Task: estimate the DFT-r2SCAN result for V5B2Si T2 phase (+1% uniaxial strain along [110]).
Answer: mean transverse strain -0.211 %

Task: estimate the DFT-PBE result for Fe6 Ge3 Li1 Si1 [R3m] (-1.2% uniaxial strain along [0001]).
Answer: mean transverse strain 0.206 %

Task: estimate the DFT-PBEsol result for anatase (titania) (-1.2% uniaxial strain along [001]).
Answer: mean transverse strain 0.349 %

Task: estimate the DFT-PBEsol result for Co6 Mn1 Pt1 [P4/mmm] (+2% uniaxial strain along [110]) (remark: doubtful).
Answer: mean transverse strain -0.469 %

Q: What does rVV10 give for ordered ZrSe0.5Te1.5 [P3m1] (-2.4% uniaxial strain along [1-100])?
A: The mean transverse strain is 0.727 %.

Task: estimate the DFT-PBEsol result for rhombohedral double perovskite Ba2BiTaO6 (+1% uniaxial strain along [0001]).
Answer: mean transverse strain -0.290 %

Q: What does DFT-PBE give for Na1 Se2 Yb1 [R-3m] (-3% uniaxial strain along [1-100])?
A: The mean transverse strain is 0.767 %.

Q: What does DFT-PBEsol give for C6 Nb1 Ta4 Ti1 [P3m1] (+1.6% uniaxial strain along [0001])?
A: The mean transverse strain is -0.400 %.

Q: What does DFT-PBEsol give for Bi3 Sb2 Te5 [R-3m] (+2% uniaxial strain along [0001])?
A: The mean transverse strain is -0.600 %.

Q: What does DFT-PBEsol give for chalcopyrite copper gallium selenide (-0.5% uniaxial strain along [110])?
A: The mean transverse strain is 0.151 %.

Task: estimate the DFT-PBEsol result for ordered Ga0.5Al0.5P0.875As0.125 [P3m1] (+1% uniaxial strain along [0001]).
Answer: mean transverse strain -0.186 %

Q: What does rev-vdW-DF2 give for Cl1 Fe2 P1 [P4mm] (-1% uniaxial strain along [110])?
A: The mean transverse strain is 0.197 %.